## ordered Ga$_{0.8}$Al$_{0.2}$P$_{0.4}$As$_{0.6}$ (space group Cm, monoclinic)
LDA results
directional harmonic mean hole mass ⟨1/m$_{h}$*⟩⁻¹: 0.167 m0

## SnGeSe4, sheet
PBEsol results
remark: doubtful: the gap is so narrow that the bands may be inverted
directional harmonic mean hole mass ⟨1/m$_{h}$*⟩⁻¹: 0.317 m0

## Hg2Zn3S4Se (space group Imm2)
PBEsol results
directional harmonic mean hole mass ⟨1/m$_{h}$*⟩⁻¹: 0.176 m0
Hill-averaged shear modulus G$_{H}$: 23.79 GPa
Young's modulus (Voigt–Reuss–Hill average): 64.08 GPa
VRH Poisson's ratio: 0.347
polycrystalline P-wave velocity: 4.096 km/s

## In$_{5}$GaAs$_{2}$P$_{4}$ (space group P1, triclinic)
AM05 results
directional harmonic mean hole mass ⟨1/m$_{h}$*⟩⁻¹: 0.096 m0

## Ba$_{2}$SrZr$_{2}$Nb$_{2}$O$_{12}$ (space group R-3m, rhombohedral)
PBEsol results
directional harmonic mean hole mass ⟨1/m$_{h}$*⟩⁻¹: 1.358 m0

## FeTeSe (space group Pmn2$_{1}$, orthorhombic)
r2SCAN results
directional harmonic mean hole mass ⟨1/m$_{h}$*⟩⁻¹: 0.537 m0
energy of mixing ΔE$_{mix}$ (reference states: FeTe$_{2}$ and FeSe$_{2}$, both in space group Pnnm): 24.83 meV/atom

## ScGaAl$_{2}$P$_{4}$ (space group Pm, monoclinic)
PBEsol results
directional harmonic mean hole mass ⟨1/m$_{h}$*⟩⁻¹: 0.762 m0

## BaSr3S6 (space group Imm2)
r2SCAN results
remark: doubtful
directional harmonic mean hole mass ⟨1/m$_{h}$*⟩⁻¹: 1.082 m0

## HfZrBr4Cl4 (space group P2)
PBE+D3(BJ) results
remark: doubtful
directional harmonic mean hole mass ⟨1/m$_{h}$*⟩⁻¹: 1.594 m0

## ordered Sn$_{0.5}$Ge$_{0.5}$S$_{0.5}$Te$_{0.5}$ (space group Cm, monoclinic)
BLYP results
directional harmonic mean hole mass ⟨1/m$_{h}$*⟩⁻¹: 0.160 m0

## ZnPS3 (space group C2/m), sheet, 2 layers
PBEsol+D3 results
directional harmonic mean hole mass ⟨1/m$_{h}$*⟩⁻¹: 0.468 m0

## Na$_{3}$AgTa$_{2}$Sb$_{2}$O$_{12}$ (space group R3, rhombohedral)
PBE results
directional harmonic mean hole mass ⟨1/m$_{h}$*⟩⁻¹: 2.258 m0
energy of mixing ΔE$_{mix}$ (reference states: Ag$_{2}$TaSbO$_{6}$ and Na$_{2}$TaSbO$_{6}$, both in space group R-3): -0.546 meV/atom

## SiSSe, sheet
LDA results
directional harmonic mean hole mass ⟨1/m$_{h}$*⟩⁻¹: 0.389 m0

## ordered In$_{0.5}$Ga$_{0.5}$S (space group P6$_{3}$mc, hexagonal)
PBE+D3(BJ) results
directional harmonic mean hole mass ⟨1/m$_{h}$*⟩⁻¹: 0.309 m0

## 2H-WTe2 (space group P63/mmc), sheet, 4 layers
LDA results
remark: doubtful
directional harmonic mean hole mass ⟨1/m$_{h}$*⟩⁻¹: 0.414 m0

## ordered AlAs$_{0.25}$P$_{0.75}$ (space group P-43m, cubic)
PW91+SOC results
directional harmonic mean hole mass ⟨1/m$_{h}$*⟩⁻¹: 0.315 m0

## MgSn$_{3}$O$_{4}$ (space group I4mm, tetragonal), nanosheet, 1L
PBEsol+D3 results
directional harmonic mean hole mass ⟨1/m$_{h}$*⟩⁻¹: 2.874 m0

## In2Al3Ga3As8 (space group C2)
vdW-DF-C09 results
directional harmonic mean hole mass ⟨1/m$_{h}$*⟩⁻¹: 0.120 m0

## KNaLa2Ti4O12 (space group Imm2)
PBE results
remark: doubtful
directional harmonic mean hole mass ⟨1/m$_{h}$*⟩⁻¹: 1.277 m0

## InGa3C6N12 (space group R3)
PBE+D4 results
directional harmonic mean hole mass ⟨1/m$_{h}$*⟩⁻¹: 1.787 m0

## Na2Sb2TeSe3 (space group Pm)
PBEsol results
remark: doubtful
directional harmonic mean hole mass ⟨1/m$_{h}$*⟩⁻¹: 0.630 m0

## ordered ScTa$_{0.5}$Nb$_{0.5}$O$_{4}$ (space group P1, triclinic)
LDA results
remark: doubtful
directional harmonic mean hole mass ⟨1/m$_{h}$*⟩⁻¹: 3.734 m0

## ZnI$_{2}$O$_{6}$ (space group P3, trigonal)
PBE+D3(BJ) results
remark: doubtful
directional harmonic mean hole mass ⟨1/m$_{h}$*⟩⁻¹: 1.899 m0

## GaB$_{3}$As$_{4}$ (space group P-43m, cubic)
LDA results
directional harmonic mean hole mass ⟨1/m$_{h}$*⟩⁻¹: 0.206 m0
energy of mixing ΔE$_{mix}$ (reference states: BAs and GaAs, both in space group F-43m): 183.4 meV/atom